NS3F (Pc) by PET-MAD-S 1.6+D3(BJ) (machine-learned potential) (remark: without LO-TO splitting) => highest zone-center phonon 1124 cm-1
V2CrCu (No. 123) by PET-OMat-S (machine-learned potential) => volume 13 Å³/atom
Sc4ZrAg (No. 123), +1.6% biaxial strain in the (001) plane by DFT-r2SCAN => volume 23 Å³/atom
KTaO3 (No. 65) by SevenNet-0+D3(BJ) (machine-learned potential) => elastic Debye temperature 429.0 K [measured: KTaO3 (Pm-3m): Debye temperature = 311 K (single crystal)]
Li2O (No. 141) by SevenNet-l3i5 (machine-learned potential) => formation energy -1.5 eV/atom [measured: Li2O (Fm-3m): formation enthalpy = -596 kJ/mol (298 K)]
Zn2Hg2SSe3 (No. 156) by MVS => hole mass (harmonic mean over directions) 0.409 m_e
ScPtCuAl (No. 216) by DFT-PBEsol => density of states within about 0.2 eV of the Fermi level 0.474 states/eV per atom, mean Fermi velocity 5.563 10⁵ m/s, shear modulus (Hill average) 39.58 GPa, Young's modulus (Hill average) 108.9 GPa, elastic constant C11 177.3 GPa, elastic constant C12 130.5 GPa
FeRh2Ag (No. 123) by SevenNet-0 (machine-learned potential) (remark: not the ground state; doubtful: it relaxed to a cell whose proportions differ from the given one's by over 8%) => elastic constant C44 65.53 GPa, Poisson's ratio (Hill average) 0.344, longitudinal speed of sound in a polycrystal 4.535 km/s, transverse speed of sound in a polycrystal 2.213 km/s, elastic Debye temperature 299.5 K
MnFe2PtPd2 (No. 12), on the lattice of MnFe2PtNi2 by DFT (LDA) => density of states within about 0.2 eV of the Fermi level 1.234 states/eV per atom, spin polarisation near the Fermi level 31.99 %, largest spin moment on one atom 2.604 μB
ZrSn3S7Se (No. 160) by DFT-PBEsol => electron effective mass 0.43 m_e
Pb5Se3Te2 (C2/m), at 1.5 GPa by DFT (LDA) => computed smallest direct gap 0.430 eV
Zn2Sb2O7 (No. 12), +2.4% uniaxial strain along [001] by DFT-HSE06 => computed smallest direct gap 3.572 eV, energy relative to the unstrained cell 0.852 meV/atom, uniaxial stress, positive in tension 0.897 GPa
Ni2Cu4Al (C2/m) by DFT-PBEsol => mean distance from the Ni site to its 12 nearest neighbours 2.518 Å
Sn2SeTe, ultrathin sheet by GW (G₀W₀@PBE) => computed smallest direct gap 0.681 eV
Ga5Al2P3Sb4 (No. 160) by SevenNet-0 (machine-learned potential) => formation energy -0.2 eV/atom
CsRbCdNiF6 (F-43m), spins alternating (001) planes by DFT (LDA) (remark: doubtful: it includes the strain energy of another functional's geometry) => energy relative to the ferromagnetic start -19.21 meV per Ni atom